DFT results

Cs$_{6}$OCl$_{4}$ (#167); r²SCAN+rVV10; m*$_{DOS}$ (electrons) 0.43 m0; effective density of states at the conduction band edge at 300 K 7e+18 per cm³; energy offset of the second conduction band from the first 0.76 eV; effective hole mass 27 m0; valence-band density-of-states effective mass 21 m0; effective valence band density of states (300 K) 2.4e+21 per cm³
CsBiBeS3 (P21/m); r²SCAN+rVV10; m*$_{DOS}$ (electrons) 1.0 m0; effective density of states at the conduction band edge at 300 K 2.6e+19 per cm³; energy offset of the second conduction band from the first 0.88 eV; effective hole mass 1.4 m0; valence-band density-of-states effective mass 3.7 m0; effective valence band density of states (300 K) 1.8e+20 per cm³
Ir$_{2}$CaO$_{6}$ (#162); DFT (r2SCAN); m*$_{DOS}$ (electrons) 5.5 m0; effective density of states at the conduction band edge at 300 K 3.2e+20 per cm³; gap to the next-higher conduction band in the same spin channel 0.00 eV; effective hole mass 5.0 m0; valence-band density-of-states effective mass 12 m0; effective valence band density of states (300 K) 1.1e+21 per cm³
Mn$_{4}$Sr$_{7}$O$_{12}$ (#14); r²SCAN+U; m*$_{DOS}$ (electrons) 2.4 m0; effective density of states at the conduction band edge at 300 K 9.1e+19 per cm³; gap to the next-higher conduction band in the same spin channel 0.05 eV; effective hole mass 3.5 m0; valence-band density-of-states effective mass 4.1 m0; effective valence band density of states (300 K) 2.1e+20 per cm³